Simulation summary

rVV10 predicts that a freestanding sheet of NbS2F2 [P-1] (1L) has an E_form of -1.93 eV per atom. SG4 predicts that FrICl2 [R-3m] has a harmonic mean of the directional hole effective masses of 1.505 mₑ, a Voigt–Reuss–Hill shear modulus of 5.33 GPa, a Hill-averaged Young's modulus of 13.33 GPa, a single-crystal elastic constant C11 of 16.20 GPa and a single-crystal elastic constant C12 of 6.09 GPa. r²SCAN gives Ag5Al2 [R-3m] an E_form of -0.02 eV per atom. r²SCAN gives SrPd2Al [P6_3/mmc] a D(E) averaged from about 0.4 eV below to about 0.4 eV above EF of 0.416 states/eV per atom. PBEsol gives a Zr4ZnSb(1 0 1) slab [P4/mcc] (8.6 Å thick film) a D(E) averaged from about 0.2 eV below to about 0.2 eV above EF of 1.088 states/eV per atom. PBEsol gives a Zr4Sb2AsP(11-20) slab [P-3m1] (9.6 Å thick film) a workfunction of 4.00 eV. HSE06 gives a Ti6Ta2Mo(0001) slab [P-3] (11.2 Å thick film) (remark: doubtful: the cells may differ in a second way, such as a distortion that only some of them made, so their differences needn't come from the stated change) a D(E) averaged from about 0.2 eV below to about 0.2 eV above EF of 0.975 states/eV per atom. LDA gives a MgRhCoSi(1 1 0) slab [F-43m] (8.2 Å thick film) a workfunction of 4.58 eV.